crystal & system & method & remark & result \\
\hline
α-cristobalite SiO2(101) with 4.9 single silanols per nm² & O atom (in C4H10AlO4; bonded to C and Al; accepting an H bond from O) of the adsorbed product of the step O-AlMe(OiPr)* + O3 → O-AlMe(OCMe2-OOOH)* (earlier: AlMe2(OiPr) monomer binds at O-H and loses Me as CH4), coverage 0.61 per nm² & PBEsol ΔSCF on r2SCAN+rVV10 geometries & not checked against measurements; the product may have lower forms & O 1s core-electron binding energy shift (ΔCEBE) from O bonded to both C and Al in an isolated (CH3)2AlOCH(CH3)2 molecule 0.19 eV \\
gas-phase dissociative ionization e⁻ + AlEt2Cl → AlEt2⁺ + Cl + 2 e⁻ & - & CCSD(T)//ωB97X-D3(BJ) & not checked against measurements & thermochemical reaction threshold ΔE(0 K) 11.34 eV \\
the gas-phase dissociative electron attachment e⁻ + Ge(OMe)2 → Ge(OMe)⁻ + OCH3 & - & ωB97M-V//ωB97X-D3(BJ) & not checked against measurements & thermochemical reaction threshold ΔE(0 K) 3.30 eV \\
an isolated pair of neutral Cl and Ta atoms & lowest electronic state found, spin-unrestricted & scalar-relativistic r2SCAN & - & net number of unpaired electrons at 0.3 Å 2; net number of unpaired electrons at 0.35 Å 2; net number of unpaired electrons at 0.4 Å 0.00; net number of unpaired electrons at 0.45 Å 0.00; net number of unpaired electrons at 0.5 Å 0.00; net number of unpaired electrons at 0.6 Å 0.00 \\